DFT results

Calculations on Mn2Co2C (space group P4/mmm, tetragonal) with PBE yield a maximum local magnetic moment of 3.59 Bohr magnetons, a saturation magnetization of 0.56 T, an absolute DOS spin polarization at EF of 9 % and an energy of the lowest non-ferromagnetic order relative to the ferromagnetic state of -140 meV per magnetic atom.